## 21H-carborundum, -1.5% biaxial strain in the (0001) plane
DFT-PBEsol results
calculated band gap: 1.4 eV
experiment: unstrained SiC (6H, P63mc): band gap 3.03 eV

## UIr2Ge2 [I4/mmm], +3% biaxial strain in the (001) plane, other dimensions held
optB86b-vdW results
remark: not the ground state
net magnetic moment μ: 0.5 μB per atom